DFT results

| formula | symmetry | system | functional | result |
|---|---|---|---|---|
| La6Mg2CoN | I4/m | - | r²SCAN | ΔEf -0.30 eV/atom |
| CsTlMgBr6 | P312 | - | r²SCAN+rVV10 | avg. Bader vol. (Cs) 39.6 Å³; avg. Bader vol. (Tl) 19.4 Å³; avg. Bader vol. (Mg) 5.9 Å³; avg. Bader vol. (Br) 39.8 Å³ |
| monoclinic V(CO₃)₂ (vanadium(IV) carbonate) | No. 15 | - | r²SCAN+U shifted to the HSE06 gap | theoretical blueshift of the absorption onset from the bandgap 0.32 eV; direct absorption onset at α = 10 μm⁻¹ 3.98 eV; 589 nm absorption coefficient due to k-conserving transitions 0.00 per μm; ideal solar cell efficiency η (thickness L = 0.5 μm, direct absorption) 6.9 % |
| tetragonal NbPt₃Zn₂ intermetallic | No. 123 | - | r²SCAN | V/N 14.8 Å^3/atom |
| monoclinic ordered Sc₃Ga₀.₅Al₁.₅ | No. 11 | - | r²SCAN | Al 3p electron count per atom (filled states) 2.5; centre of gravity of the occupied Al 3p states with respect to the Fermi energy -2.26 eV |
| tetragonal CaMg₈Ga₄ intermetallic | No. 139 | - | r²SCAN | Vzz(Ca) -1.17 ×10²¹ V/m²; quadrupole asymmetry parameter for calcium 0.00; Ca quadrupolar coupling constant CQ (absolute value) 1.15 MHz; highest Ca NQR frequency 0.247 MHz; Vzz(Ga) 3.72 ×10²¹ V/m²; quadrupole asymmetry parameter for gallium 0.35 |
| CmTc2O8 | P-3m1 | - | r²SCAN+rVV10 | theoretical bandgap energy 0.00 eV |
| trigonal barium tantalum niobium sulfide (BaTaNbS₆) | No. 143 | - | r²SCAN+rVV10 shifted to the HSE06 gap | n(0) 2.91; ε_inf 8.49; optical constant n at 589 nm 3.83; birefringence in the long-wavelength limit 0.211; birefringence at 589 nm 0.480; direct absorption onset at α = 1 μm⁻¹ 2.01 eV |
| LaPt2Ge3 | I4/mmm | - | r²SCAN | average imaginary part of the interband relative permittivity (800–2500 nm) 27 |
| triclinic FeCo₇Ir₂ intermetallic | No. 2 | - | r²SCAN | net magnetization 1.76 μ_B/atom |
| SrNiCoF6 | P-31c | - | HSE06 | theoretical bandgap energy 5.20 eV |
| monoclinic iron niobium telluride (FeNbTe₂) | No. 14 | - | r²SCAN+rVV10 | interband imaginary permittivity ε″ at 3 eV 13; interband imaginary permittivity ε″ at 5 eV 8.5 |
| tetragonal RbReO₂F₄ | No. 113 | - | r²SCAN+rVV10 | theoretical Eg^dir 3.83 eV; theoretical Eg (with SOC) 3.70 eV |
| tetragonal MoPd₅Au₄ intermetallic | No. 123 | - | r²SCAN | interband imaginary permittivity ε″ at 3 eV 13; interband imaginary permittivity ε″ at 5 eV 5.6 |
| Rb4AgAuBi2 | C2/m | - | HSE06 | theoretical Eg^dir 1.49 eV; theoretical Eg (with SOC) 1.10 eV; theoretical spin-orbit-corrected direct band-gap energy 1.43 eV |
| rhombohedral Na₂Sn(BO₃)₂ | No. 148 | - | HSE06 | theoretical Eg^dir 5.84 eV; theoretical Eg (with SOC) 5.29 eV; theoretical spin-orbit-corrected direct band-gap energy 5.84 eV |
| monoclinic Zn₂Ga₅ intermetallic | No. 15 | - | r²SCAN | Zn 3d projected DOS at the Fermi level (states/eV per Zn atom) 0.011; Ga 4s projected DOS at the Fermi level (states/eV per Ga atom) 0.10; Ga 4p projected DOS at the Fermi level (states/eV per Ga atom) 0.26 |
| monoclinic cobalt rhodium fluoride (CoRhF₆) | No. 5 | - | r²SCAN+U | bulk-to-shear modulus ratio 1.90; longitudinal speed of sound 4.94 km s⁻¹; S-wave velocity VS 2.75 km s⁻¹; mean sound speed 3.06 km s⁻¹; ΘD 400 K; theoretical minimum κL 1.1 W/mK |
| monoclinic C₁₆H₁₄BaO₈ | No. 15 | - | r²SCAN+rVV10 | first-neighbor distance r(H–O) 0.97 Å; first-neighbor distance r(H–C) 1.08 Å; first-neighbor distance r(C–O) 1.22 Å; shortest C–C distance 1.39 Å; first-neighbor distance r(Ba–O) 2.71 Å |
| cubic potassium lithium protactinium oxide (KLi₃Pa₄O₁₂) | No. 204 | - | r²SCAN shifted to the HSE06 gap | n(0) 1.98; ε_inf 3.91; optical constant n at 589 nm 2.02; Abbe coefficient 37; direct absorption onset at α = 1 μm⁻¹ 5.39 eV; theoretical blueshift of the absorption onset from the bandgap 0.28 eV |
| orthorhombic calcium iridium platinum boride (Ca₂Ir₄PtB₄) | No. 69 | Ir-193 Mossbauer data | r²SCAN | average Mössbauer isomer shift (IS) referenced to iridium metal 0.19 mm/s |
| tetragonal IrOCl₃ | No. 136 | - | r²SCAN+rVV10 | net magnetization 0.00 μ_B/atom |
| tetragonal SrAg₂Al₂ intermetallic | No. 139 | - | r²SCAN | reflectance (λ = 450 nm) 60 %; reflectance (λ = 550 nm) 72 %; reflectance (λ = 633 nm) 73 %; reflectance (λ = 650 nm) 73 % |
| orthorhombic V₅Ir intermetallic | No. 65 | - | r²SCAN | spectral extent of optical hyperbolicity 0.00 eV; average imaginary part of the interband relative permittivity (800–2500 nm) 47 |